Computed values

strontium iridium indium oxide (Sr2IrInO6) (space group C2/m), +1.5% biaxial strain in the (001) plane by r2SCAN => cell parameter a 9.995 angstrom, length of lattice vector b 5.753 angstrom, c lattice constant 5.759 angstrom, D_calc 7.169 g/cc, mean nearest-neighbour (NN) spacing 2.099 angstrom, shortest In–X distance (X in the first shell) 2.146 angstrom
C13H10N4Te5 (space group C2), +1.5% biaxial strain in the (010) plane, other dimensions held by HSE06+D3 => calculated band-gap energy 1.98 eV
C8H12S4 (space group P-1) by LDA => orientationally averaged effective hole mass (harmonic average) 2.033 m_e
3R beta-CuCNS (space group R3m) by HSE06 (remark: doubtful: it includes the strain energy of another functional's geometry) => formation enthalpy 0.10 eV per atom
W-Re compound W8Re (space group I4/mmm) by LDA => formation enthalpy 0.02 eV per atom
ordered Ba0.5Sr0.5ZrO3 (space group Pmm2) by PBEsol => VRH shear modulus G 82.57 GPa, modulus of elasticity (Hill average) 210.4 GPa, ν (Hill average) 0.274, speed of sound (longitudinal, polycrystalline) 6.762 km s⁻¹, polycrystalline transverse sound velocity 3.771 km s⁻¹
WV3CN2 (space group Imm2), +2.4% biaxial strain in the (010) plane by PBEsol => mean atomic volume 10.2 Å³/atom
W-Ru-Co compound W2RuCo5 (space group Amm2), -3% uniaxial strain along [010] by LDA => mean atomic volume 11.3 Å³/atom